Simulation summary

[r2SCAN+rVV10] single P atom adsorbed on a suspended 2H-MoSe2 monolayer (remark: the same atoms are lower as another defect; not checked against measurements): formation energy when neutral (from black P) = 3.02 eV
[r2SCAN+rVV10] Re on Mo's site beside O on S's site in free-standing monolayer 2H-MoS2 (remark: a lower bound, as the guest's own compounds aren't counted; not checked against measurements): Mo-rich formation energy of the neutral defect, with Re and O chemical potentials set by hcp Re and gaseous O2 = -0.67 eV, S-rich formation energy of the neutral defect, with Re and O chemical potentials set by hcp Re and gaseous O2 = -2.06 eV
[r2SCAN+rVV10] CO substituting for Se in freestanding monolayer 2H-WSe2 (remark: not checked against measurements): formation energy when neutral (from graphite, O2 gas and solid Se) = 0.87 eV
[rev-vdW-DF2] Fe-doped 2H-WS2 monolayer (free-standing) with Fe replacing W and a neighbouring adsorbed H atom (remark: a lower bound, as the guest's own compounds aren't counted; not checked against measurements): formation energy of the neutral defect in the W-rich limit, with Fe and H chemical potentials taken from bcc Fe and gaseous H2 = 2.98 eV, formation energy of the neutral defect in the S-rich limit, with Fe and H chemical potentials taken from bcc Fe and gaseous H2 = 0.49 eV
[r2SCAN+rVV10] substitutional point defect Pt_N in an unsupported h-BN monolayer (remark: depends on the cell's size; not checked against measurements): formation energy when neutral (from fcc Pt and N2 gas) = 6.63 eV
[rev-vdW-DF2] Mn_Mo+V_Te defect complex in free-standing 2H-MoTe2 single layer (remark: a lower bound, as the guest's own compounds aren't counted; not checked against measurements): E_form (neutral, Mo-rich, α-Mn reservoir) = 2.84 eV, E_form (neutral, Te-rich, α-Mn reservoir) = 2.57 eV
[rev-vdW-DF2] manganese atom replacing hafnium in a free-standing 1T-HfS2 monolayer (remark: not checked against measurements): formation energy when neutral (from α-Mn and hcp Hf) = 3.65 eV
[HSE06 hybrid DFT] Au on Se's site in free-standing monolayer InSe (remark: not checked against measurements): formation energy when neutral (from fcc Au and solid Se) = 2.89 eV
[r2SCAN+rVV10] a vacancy of Se beside a vacancy of Se across the layer in free-standing monolayer GeSe (puckered) (remark: the same atoms are lower as another defect; not checked against measurements): E_f(q = 0), referenced to bulk Se = 3.35 eV, neutral defect formation energy (Ge-rich) = 3.01 eV, neutral defect formation energy (Se-rich) = 3.35 eV